{"formula": "Cd7 Cu16 S8 Se24 Si9", "sg": "No. 8", "case": "non-spin-polarized", "xc": "r2SCANh", "theoretical Eg [eV]": 1.60}